TiAuB (P-3m1) | r2SCAN meta-GGA | DOS near EF (about ±0.2 eV) 0.391 states/eV per atom | direction-averaged Drude plasma frequency 2.711 eV | ab-plane unscreened plasma frequency 2.769 eV | c-axis Drude plasma frequency 2.591 eV | ρ0λ averaged over transport directions 22.69 10⁻¹⁶ Ω m² | bulk resistivity × MFP, basal plane 21.64 10⁻¹⁶ Ω m²
Zr2As (I4/mmm), on the lattice of Ti2As | r2SCAN meta-GGA | DOS near EF (about ±0.2 eV) 0.442 states/eV per atom
TiHfCN (Pmm2) | r2SCAN meta-GGA | DOS near EF (about ±0.2 eV) 0.569 states/eV per atom | average band velocity magnitude at EF 2.892 10⁵ m/s | direction-averaged Drude plasma frequency 3.553 eV | ρ0λ averaged over transport directions 13.83 10⁻¹⁶ Ω m²
Ti6InBi (Pm-3) | r2SCAN+rVV10 | DOS near EF (about ±0.2 eV) 1.569 states/eV per atom
CuAg (P-3m1) | r2SCAN meta-GGA | DOS near EF (about ±0.2 eV) 0.281 states/eV per atom | direction-averaged Drude plasma frequency 8.736 eV | ab-plane unscreened plasma frequency 8.731 eV | c-axis Drude plasma frequency 8.745 eV | ρ0λ averaged over transport directions 8.087 10⁻¹⁶ Ω m² | bulk resistivity × MFP, basal plane 7.923 10⁻¹⁶ Ω m²
NbZr3C2N2 (Cmmm) | HSE06 hybrid DFT | DOS near EF (about ±0.2 eV) 0.275 states/eV per atom
YCoIrGe2 (I-4m2) | r2SCAN meta-GGA | DOS near EF (about ±0.2 eV) 0.378 states/eV per atom | Hill-averaged shear modulus GH 82.48 GPa | Young's modulus (Voigt–Reuss–Hill average) 209.5 GPa | elastic constant C11 249.1 GPa | elastic constant C12 107.0 GPa | elastic constant C13 101.6 GPa
Hg4LaCd (P4/mmm) | HSE06 hybrid DFT | DOS near EF (about ±0.2 eV) 0.489 states/eV per atom
WMo4 (R-3m) | PBEsol+SOC | DOS near EF (about ±0.2 eV) 0.566 states/eV per atom
Zr3Au (P4/mmm) | TPSS | DOS near EF (about ±0.2 eV) 0.783 states/eV per atom | average band velocity magnitude at EF 2.956 10⁵ m/s
Sc3SeO2 (Immm) | r2SCAN meta-GGA | DOS near EF (about ±0.2 eV) 0.581 states/eV per atom
SrPtGa2Si (I4mm), lattice parameters set to SrPtAl2Si values | rMS-RPBEl | DOS near EF (about ±0.2 eV) 0.373 states/eV per atom
TaMoSe2Te2 (P3m1), (0001) biaxial strain, ε = -0.8% | HSE06 hybrid DFT | DOS near EF (about ±0.2 eV) 0.378 states/eV per atom
ScNiCoIn (F-43m), lattice parameters set to ScIrCoIn values | DFT-LDA | DOS near EF (about ±0.2 eV) 0.867 states/eV per atom | average band velocity magnitude at EF 3.231 10⁵ m/s | spin polarization P close to the Fermi level -3.46 % | largest atomic spin magnetic moment 0.257 μB
In2N (R-3m) | HSE06 hybrid DFT | DOS near EF (about ±0.2 eV) 0.225 states/eV per atom
GaAl4N3As2 (R3m) | DFT (PBEsol) | DOS near EF (about ±0.2 eV) 0.260 states/eV per atom